First-principles data

Compound & Space group & Case & Theory & Result \\
\hline
SSe3Zr2 & - & nanosheet & PBE & theoretical smallest direct gap 0.605 eV \\
Ag2CuSn & No. 6 & ε_biax = +2.4% in the (001) plane, all other strains zero & SevenNet-0 (machine-learned potential) & energy relative to the unstrained cell 10.44 meV/atom; mean in-plane stress, positive in tension 3.614 GPa \\
cubic perovskite SrNbO3 & Pm-3m & -1.5% uniaxial strain along [110], other dimensions held & PET-OMAD-S (machine-learned potential) & energy relative to the unstrained cell 2.566 meV/atom; uniaxial stress, positive in tension -4.293 GPa \\
CdCr3Mn4O12 & No. 148 & - & PBE+U & formation energy -1.9 eV per atom \\